Calculated properties

| formula | case | method | remark | result |
|---|---|---|---|---|
| Sb 2-atom cluster supported on TiN(111) with a complete NH layer occupying the next layer of N sites | lowest form found, unreacted with the surface | RPBE | the same calculation in r2SCAN+rVV10 missed its lab check; an idealized termination | Eb/n relative to isolated adatoms (positive = attractive) 1.35 eV; binding energy of one atom to the rest of the adsorbed cluster, relative to an isolated adatom (positive if bound) 2.69 eV; per-atom atomisation energy of the adsorbed cluster into gas-phase atoms, leaving the clean slab 1.49 eV |
| Ru_2 cluster on α-cristobalite SiO2(101) (4.9 NH2/nm²) | lowest form found, unreacted with the surface | rev-vdW-DF2 | the same calculation in r2SCAN+rVV10 missed its lab check; may include a change of the surface itself; an atom lies within the surface; the surface is metastable, as it has a lower form | Eb/n relative to isolated adatoms (positive = attractive) 0.55 eV; binding energy of one atom to the rest of the adsorbed cluster, relative to an isolated adatom (positive if bound) 1.10 eV |
| a 3-atom Sb cluster on Si(111), with one CH3 on each top Si atom | lowest form found, unreacted with the surface | r²SCAN+rVV10 | this method missed its lab check; may include a change of the surface itself | Eb/n relative to isolated adatoms (positive = attractive) 1.71 eV; binding energy of one atom to the rest of the adsorbed cluster, relative to an isolated adatom (positive if bound) 2.36 eV; per-atom atomisation energy of the adsorbed cluster into gas-phase atoms, leaving the clean slab 1.86 eV |